Calculated properties

LAK gives ordered AlP0.25As0.75 (Pmm2) (+2% biaxial strain in the (001) plane) an energy relative to the unstrained cell of 7.192 meV/atom and a mean in-plane stress, positive in tension of 2.469 GPa. PET-OMAD-S (machine-learned potential) predicts that La-123 (Ba2LaCu3O7) (+3% biaxial strain in the (001) plane) has an energy relative to the unstrained cell of 17.01 meV/atom and a mean in-plane stress, positive in tension of 5.728 GPa. PET-MAD-S 1.6 (machine-learned potential) predicts that CoAgZn2 (P4/mmm) (-1% biaxial strain in the (001) plane) has an energy relative to the unstrained cell of 0.536 meV/atom and a mean in-plane stress, positive in tension of -0.670 GPa. PET-OMat-S (machine-learned potential) predicts that CSi5N8 (I-4) (-1% uniaxial strain along [001]) has an energy relative to the unstrained cell of 0.934 meV/atom and a uniaxial stress, positive in tension of -3.295 GPa.